| Crystal | Space group | Theory | Result | measured |
|---|---|---|---|---|
| Pd3Au4Al4 | Immm | r2SCAN | volume 16 Å³ per atom | - |
| NiSO3·6H2O | R3 | r2SCAN+U+rVV10 | mean spins with what they induce (Ni) 2 μB | - |
| LiCa2CuH6 | Fm-3m | r2SCAN | distance to the next valence band 2.57 eV | - |
| CsCuPdF5 | Imma | r2SCAN+U | net moment 0.0 μB per atom | - |
| Ba2MgPt2 | Ibam | r2SCAN | colour CIELAB (L*) 69; colour CIELAB (a*) 0.00; colour CIELAB (b*) -1; colour CIELAB (C*) 1 | - |
| Sc2ZrNi3 | Cmmm | r2SCAN | colour CIELAB (L*) 69; colour CIELAB (a*) 1; colour CIELAB (b*) -2; colour CIELAB (C*) 2 | - |
| Ag2Te | P-3m1 | r2SCAN + SOC | r2SCAN gap with the coupling 0.00 eV | Ag2Te (P21/c): band gap = 0.06 eV |
| Mn(SO4)2 | R3 | r2SCAN+U | mean electron mass 9.40 electron masses | - |
| Mn(OH)F | R3m | r2SCAN+U+rVV10 | electron mass (in the ab plane) 0.49 m_e; electron mass (along c) 0.54 m_e | - |
| Ca2Rh4InSb3 | P-4m2 | r2SCAN | states at the Fermi level per eV per atom of its element (Ca 3d) 0.39; states at the Fermi level per eV per atom of its element (Rh 4d) 0.58; states at the Fermi level per eV per atom of its element (In 5s) 0.053; states at the Fermi level per eV per atom of its element (In 5p) 0.47; states at the Fermi level per eV per atom of its element (Sb 5s) 0.030; states at the Fermi level per eV per atom of its element (Sb 5p) 0.43 | - |
| FeRh4Ir4 | I4/mmm | r2SCAN | states at the Fermi level 1.08 per eV per atom | - |
| SrBiCuS3 | Pnma | r2SCAN | quadrupole coupling size (Bi) 285 MHz; highest NQR line (Bi) 47.4 MHz; field gradient Vzz (Cu) 3.88 ×10²¹ V/m²; field gradient's asymmetry (Cu) 0.18; quadrupole coupling size (Cu) 20.6 MHz; highest NQR line (Cu) 10.4 MHz | - |
| Ag2MnO2(PO4) | C2/m | HSE06 | calculated band gap 0.8 eV | - |
| Ca3LaIn4 | R-3m | r2SCAN | field gradient Vzz (La) -2.35 ×10²¹ V/m²; field gradient's asymmetry (La) 0.00; quadrupole coupling size (La) 11.7 MHz; highest NQR line (La) 2.51 MHz | - |
| Sr2AuSn | P4/mmm | r2SCAN | unscreened plasma energy of free electrons 3.93 eV; least unscreened plasma energy over polarisations 2.97 eV; lowest plasmon 2.26 eV; width of clear window above plasmon 0.00 eV; plasmonic quality −ε1/ε2 at 633 nm 0.71; sunlight absorbed by an opaque piece 41 % | - |
| Lu6MoSb2 | P-62m | r2SCAN+rVV10 | field gradient Vzz (Mo) 9.60 ×10²¹ V/m²; field gradient's asymmetry (Mo) 0.00; quadrupole coupling size (Mo) 5.11 MHz; highest NQR line (Mo) 1.53 MHz; field gradient Vzz (Sb) 0.04 ×10²¹ V/m²; field gradient's asymmetry (Sb) 0.00 | - |